According to r2SCAN, an O atom (bonded to 1 In and 2 Ga; 3.19 Å from the defect) at an O vacancy holding one H (charge -1; as H on metal; the missing O was bonded to 1 Ga and 2 Zn; nearest metals Ga at 1.8 Å, Zn at 2.0 Å, Zn at 2.7 Å, Ga at 3.0 Å and Ga at 3.3 Å) in amorphous InGaZnO4 (cooled at 3 K/ps) (remark: such values missed their lab check; a learned potential made the glass; metals trap two of the electrons, and in HSE06 such forms are almost never as stable as charge +1; includes a lasting rearrangement of the glass) has a ¹⁷O QCC (C_Q) of 5.68 MHz and an asymmetry ηQ of the quadrupole coupling tensor of 0.33.